Simulation summary

We ran r²SCAN on the Mg-In-Ga compound Mg6In5Ga (Cmmm) and found that its ε″ (interband, 0.5 eV) is 18, its ε″ (interband, 0.75 eV) is 7.6, its ε″ (interband, 1 eV) is 23, its ε″ (interband, 1.25 eV) is 30, its ε″ (interband, 1.5 eV) is 13 and its ε″ (interband, 2 eV) is 33.
When hexagonal Mn5Si3 is calculated with r²SCAN, the ε″ (interband, 3 eV) is 12 and the ε″ (interband, 5 eV) is 7.9.
We ran r²SCAN on V4NiRu5 (P4/mmm) and found that its ε″ (interband, 0.5 eV) is 123, its ε″ (interband, 0.75 eV) is 78, its ε″ (interband, 1 eV) is 53, its ε″ (interband, 1.25 eV) is 40, its ε″ (interband, 1.5 eV) is 42 and its ε″ (interband, 2 eV) is 41.
We ran r²SCAN on the Sc-Os-Ga compound Sc4OsGa3 (P4/mmm) and found that its ε″ (interband, 0.5 eV) is 12, its ε″ (interband, 0.75 eV) is 6.4, its ε″ (interband, 1 eV) is 14, its ε″ (interband, 1.25 eV) is 23, its ε″ (interband, 1.5 eV) is 30 and its ε″ (interband, 2 eV) is 29.